Simulation summary

Compound  Space group  Case  Method  Average volume per atom [Å³/atom]
Ni$_3$Nb$_2$Mg  P4/mmm, No. 123  +1.6% biaxial strain in the (001) plane  DFT-HSE06  14.0